According to r²SCAN on HSE06 geometries, Co on La's site in hexagonal La2O3 [P-3m1] (charge +3, spin 5/2, about Cs symmetry, nucleus: La with 6 O at 2.33 to 2.63 Å, 3.56 Å from the atom with the most spin) (remark: hardly checked against measurements for such a metal; a lower, rearranged state exists; the isotropic part lacks core polarization) has a ¹³⁹La isotropic hyperfine coupling constant of 3.00 MHz and a lanthanum-139 axial hyperfine parameter b (with A∥ = a + 2b) of 1.67 MHz.